DFT-HSE06 gives La4Y3ScTe8 in R-3m, No. 166 a calculated band gap of 0.0 eV.
r²SCAN+U predicts that Rb2NpO2F4 in C2/m, No. 12 has a calculated band gap of 2.5 eV.
r²SCAN+rVV10 predicts that Y2Te3 in C2/c, No. 15 has a calculated band gap of 0.8 eV.
DFT-HSE06 gives C12H16N6O6 in P21/c, No. 14 a calculated band gap of 3.0 eV.
DFT-HSE06 predicts that GaGeSb in R-3m has a calculated band gap of 0.0 eV.
DFT-HSE06 predicts that C4H16N2O10 in P-1 has a calculated band gap of 6.3 eV.
DFT-HSE06 predicts that Ca(N3)2 in Fddd, No. 70 has a calculated band gap of 4.8 eV.
DFT-r2SCAN predicts that Mn2RhPt9 in P4/mmm, No. 123 has a calculated band gap of 0.0 eV.